First-principles data

Compound, Symmetry, Functional, Bulk modulus K [GPa]
Sr3Mg2Cu2As4, P-3m1, DFT (r2SCAN), 58
tetragonal CaCoNiP2, "I-4m2, #119", DFT (r2SCAN), 122
monoclinic Ni2O(SO4), "C2/m, #12", r2SCAN+U, 77
monoclinic MnZr4Te8, "C2/m, #12", r2SCAN+rVV10, 42